Task: estimate the r²SCAN result for a neutral Te vacancy in a sheet of WSeTe (36-atom supercell) (remark: doubtful).
Answer: electron affinity (EA) 4.33 eV

Task: estimate the SCAN result for the (0001) surface of α-Ga2O3 (space group R-3c) (6.7 Å film).
Answer: electron affinity (EA) 3.71 eV
Measurements on Ga2O3 (C2/m) find an electron affinity of 4 eV (approximate).

Q: What does r²SCAN+rVV10 give for a nanosheet of HfSnS₄ (space group P2/m) (2 layers thick)?
A: The electron affinity (EA) is 6.30 eV.

Q: What does HSE06@PBE give for a (0001)-oriented stannic oxide surface (space group P3₁21) (t_film = 6.3 Å)?
A: The electron affinity (EA) is 6.17 eV.
Experimentally, SnO2 (P42/mnm) has an electron affinity of 4.8 eV.

Q: What does GGA-PBE give for a (112̄0)-oriented InAlCTe surface (space group R3m) (t_film = 3.6 Å)?
A: The electron affinity (EA) is 4.12 eV.

Q: What does r²SCAN give for a (112̄0)-oriented ordered Ge₀.₇₅Si₀.₂₅ surface (space group P3m1) (film thickness: 11.8 Å, termination: H)?
A: The electron affinity (EA) is 3.39 eV.

Q: What does PBE+D3(BJ) give for the (010) surface of In2GaSb2As (space group Cm) (9.0 Å film)?
A: The electron affinity (EA) is 3.72 eV.

Task: estimate the GGA-PBEsol result for the (0001) surface of alpha-quartz SiO2 (space group P3221) (9.1 Å film).
Answer: electron affinity (EA) 4.69 eV
Experiment gives SiO2 (phase not stated) an electron affinity of 0.9 eV.

Task: estimate the HSE06 result for a (100)-oriented lanthanum copper oxyselenide surface (space group P4/nmm) (t_film = 6.0 Å).
Answer: electron affinity (EA) 2.02 eV

Task: estimate the GGA-PBE result for the (010) surface of TiGeO4 (space group Cmmm) (6.5 Å film).
Answer: electron affinity (EA) 5.99 eV

Task: estimate the r²SCAN result for a nanosheet of Ge₂Sb₄SeTe₇ (space group Cm) (1L) (remark: doubtful).
Answer: electron affinity (EA) 4.18 eV

Q: What does LDA give for a thin (112̄0)-oriented layer of ordered In₀.₅Ga₀.₅N (~8 Å thick, indexed on the ordered crystal's axes, outermost In replaced by Al)?
A: The electron affinity (EA) is 4.67 eV.

Q: What does HSE06@PBE give for a sheet of Ga2SeS (remark: doubtful)?
A: The electron affinity (EA) is 3.46 eV.

Q: What does GGA-PBE give for a nanosheet of β-hafnium nitride iodide (2 layers thick)?
A: The electron affinity (EA) is 3.89 eV.

Q: What does r²SCAN give for a (112̄0)-oriented MgCdSSe surface (space group P3m1) (t_film = 6.3 Å)?
A: The electron affinity (EA) is 3.51 eV.

Q: What does r²SCAN give for a (100)-oriented manganese selenite surface (space group Pnma) (t_film = 12.0 Å) (remark: not the ground state)?
A: The electron affinity (EA) is 3.84 eV.

Q: What does HSE06 give for a sheet of MgSnBr6?
A: The electron affinity (EA) is 5.08 eV.

Q: What does PBE+D3+SOC give for a nanosheet of ordered Sn₀.₅Ge₀.₅S₂?
A: The electron affinity (EA) is 5.42 eV.

Task: estimate the rev-vdW-DF2 result for a sheet of α-PtO2 (space group P-3m1) (4 layers).
Answer: electron affinity (EA) 5.87 eV

Q: What does GGA-PBEsol give for a thin (001)-oriented layer of zirconium oxide (thickness ≈ 8 Å, S substituted for the outermost O)?
A: The electron affinity (EA) is 5.24 eV.

Task: estimate the LDA result for a nanosheet of WMoSeTe₃ (space group Pm) (1L) (remark: doubtful).
Answer: electron affinity (EA) 4.14 eV

Q: What does GGA-PBEsol give for a (010)-oriented TaNbO₅ surface (space group P2₁/m) (t_film = 3.8 Å)?
A: The electron affinity (EA) is 4.04 eV.

Task: estimate the PW91 result for the (001) surface of Co2SbAsS2 (space group P21) (11.5 Å film).
Answer: electron affinity (EA) 4.61 eV

Q: What does GGA-PBE give for a (110)-oriented zinc-blende Si₀.₅Ge₀.₅ surface (space group F4̄3m) (film thickness: 6.0 Å, termination: H)?
A: The electron affinity (EA) is 3.18 eV.

Task: estimate the PBE0@PBE result for a (112̄0)-oriented PbCdSSe surface (space group R3m) (t_film = 6.3 Å).
Answer: electron affinity (EA) 3.24 eV

Task: estimate the r²SCAN result for a (010)-oriented GaAl₂P₂As surface (space group Imm2) (t_film = 5.9 Å).
Answer: electron affinity (EA) 5.00 eV

Task: estimate the HSE06@PBE result for a (010)-oriented tellurium dioxide surface (space group P2₁2₁2₁) (t_film = 4.9 Å).
Answer: electron affinity (EA) 2.22 eV

Task: estimate the revTPSS result for a (110)-oriented chalcopyrite AIS surface (t_film = 8.2 Å).
Answer: electron affinity (EA) 4.46 eV

Task: estimate the PW91 result for a (100)-oriented t-hafnium dioxide surface (t_film = 9.0 Å).
Answer: electron affinity (EA) 1.99 eV
Measurements on HfO2 (phase not stated) find an electron affinity of 2.7 eV.

Task: estimate the GGA-PBEsol result for a (110)-oriented hafnium orthosilicate surface (space group F4̄3m) (t_film = 11.6 Å).
Answer: electron affinity (EA) 4.55 eV

Q: What does LDA give for a sheet of BAs (space group Fmm2) (4 layers)?
A: The electron affinity (EA) is 4.50 eV.

Task: estimate the r²SCAN+D3(BJ) result for a (112̄0)-oriented wurtzite aluminium phosphide surface (space group P6₃mc) (t_film = 5.8 Å).
Answer: electron affinity (EA) 4.43 eV